Simulation summary

compound	space group	theory	result
Nb2Ga3 intermetallic	P4/m	r2SCAN meta-GGA	Nb 4d projected DOS at the Fermi level (states/eV per Nb atom) 0.93; Ga 4s projected DOS at the Fermi level (states/eV per Ga atom) 0.024; Ga 4p projected DOS at the Fermi level (states/eV per Ga atom) 0.12
Al2O3 (aluminum oxide)	C2/m	r2SCAN meta-GGA	E(VB) − E(VB−1) 0.00 eV
LaGaZrO5	C2/c	r2SCAN meta-GGA	hydrostatic pressure coefficient of the energy gap 53.8 meV/GPa; theoretical slope of E_g versus the natural logarithm of volume -5.87 eV; bulk modulus 109 GPa
La2Au4InAl3 intermetallic	P-4m2	r2SCAN meta-GGA	ε″ (interband, 3 eV) 7.6; ε″ (interband, 5 eV) 7.9
Tb2Tl	Pmmn	r2SCAN meta-GGA	reflectance at 450 nm 45 %; reflectance at 550 nm 48 %; reflectance at 633 nm 51 %; reflectance at 650 nm 52 %
AsPO4	P2_1/m	r2SCAN+rVV10	As 4s orbital occupancy per atom 1.6; band center ε_4s − E_VBM of occupied As states -6.94 eV; As 4p orbital occupancy per atom 1.6; band center ε_4p − E_VBM of occupied As states -4.73 eV; P 3p orbital occupancy per atom 1.1; band center ε_3p − E_VBM of occupied P states -5.61 eV
SrMg11Pt intermetallic	C2/m	r2SCAN meta-GGA	formation enthalpy -0.19 eV/atom
YCrTaO6 (yttrium chromium tantalum oxide)	P-31c	r2SCAN+U	density-of-states mass of conduction electrons 1.0 m_e; CB effective density of states at 300 K 2.6e+19 cm^-3; energy difference from the first conduction band to the next with the same spin 0.05 eV; ΔE from CBM to opposite-spin CBM 1.77 eV; hole mass 9.2 m_e; hole density-of-states effective mass 11 m_e